{"compound": "monoclinic NO2F", "space_group": "C2/c", "system": "(1 1 -2) surface", "method": "r2SCAN+rVV10", "specific surface energy [J m⁻²]": 0.1}
{"compound": "La5Zn2O2", "space_group": "Ima2", "system": "(011) surface", "method": "r2SCAN+rVV10", "specific surface energy [J m⁻²]": 1.0}
{"compound": "monoclinic SrSc2Se4", "space_group": "P2/m", "system": "(1 1 0) surface", "method": "r2SCAN+rVV10", "specific surface energy [J m⁻²]": 0.7}
{"compound": "monoclinic GeSeS", "space_group": "Cc", "system": "(1 1 0) surface", "method": "DFT (r2SCAN)", "specific surface energy [J m⁻²]": 0.2}
{"compound": "cubic Sc3CdC", "space_group": "Pm-3m", "system": "(1 0 0) surface", "method": "DFT (r2SCAN)", "specific surface energy [J m⁻²]": 1.3}
{"compound": "CsSrAsSe4", "space_group": "Pnma", "system": "(310) surface", "method": "r2SCAN+rVV10", "specific surface energy [J m⁻²]": 0.3}
{"compound": "Ca5Sn2Ge2Te3", "space_group": "P4/mmm", "system": "(111) surface", "method": "DFT (r2SCAN)", "specific surface energy [J m⁻²]": 0.4}
{"compound": "trigonal SbB3N3", "space_group": "P-3", "system": "(0001) surface", "method": "r2SCAN+rVV10", "specific surface energy [J m⁻²]": 0.2}
{"compound": "tetragonal LuMgAu2Sn2", "space_group": "P-4m2", "system": "(2 1 1) surface", "method": "DFT (r2SCAN)", "specific surface energy [J m⁻²]": 1.2}
{"compound": "Na2LaO2", "space_group": "P-3m1", "system": "(0001) surface", "method": "r2SCAN+rVV10", "specific surface energy [J m⁻²]": 0.4}
{"compound": "rhombohedral PbSbPS", "space_group": "R3m", "system": "(0001) surface", "method": "DFT (r2SCAN)", "specific surface energy [J m⁻²]": 0.3}
{"compound": "orthorhombic CaHgO2", "space_group": "Cmcm", "system": "(1 1 1) surface", "method": "DFT (r2SCAN)", "remark": "may be polar", "specific surface energy [J m⁻²]": 0.9}
{"compound": "orthorhombic GdFeNi4", "space_group": "Pmma", "system": "(0 1 0) surface", "method": "DFT (r2SCAN)", "specific surface energy [J m⁻²]": 2.1}
{"compound": "Pb3Sb4O9", "space_group": "R3", "system": "(11-20) surface", "method": "DFT (r2SCAN)", "remark": "may be polar", "specific surface energy [J m⁻²]": 0.5}
{"compound": "tetragonal LiAgHg2CdTe4", "space_group": "P-42m", "system": "(1 0 0) surface", "method": "r2SCAN+rVV10", "specific surface energy [J m⁻²]": 0.4}
{"compound": "tetragonal Cs4BaP", "space_group": "P4/nmm", "system": "(0 0 1) surface", "method": "DFT (r2SCAN)", "specific surface energy [J m⁻²]": 0.1}